Simulation summary

When the reaction O-H* + HfCl4 → O-HfCl3* + HCl at a full inhibitor layer of (dimethylamino)trimethylsilane (bound by SiMe3(NMe2) + H* → SiC3H9* + C2H7N; 3.1 per nm²), less one molecule per cell, on hydroxyl-covered (-111) face of monoclinic-phase HfO2 with 2.3 singly coordinated and 2.3 bridging OH species per nm² (slab cell with a surface area of 1.31 nm²) is calculated with rev-vdW-DF2//r²SCAN+rVV10 (remark: not checked against measurements; the reference layer relaxed to a lower form), the reaction energy (from the separated reactants to the separated products) is -1.12 eV.